TiMo2TaSi4 (Pmm2, #25), -3% uniaxial strain along [010]; HISS; calculated E_gap 0.00 eV
In3GaPSb3 (R3m, #160), at 0.5 GPa; HSE06; calculated E_gap 0.00 eV
Ga2Se2S (Cm), -1.5% biaxial strain in the (100) plane; r²SCAN+D3(BJ); strain-induced change in total energy 4.839 meV/atom; average in-plane stress (σxx + σyy)/2 (tensile > 0) -2.377 GPa
MgIn2Se4 (I-42m); PET-MAD-S 1.6 (machine-learned potential) (remark: without LO-TO splitting); ω_max(Γ) 287 1/cm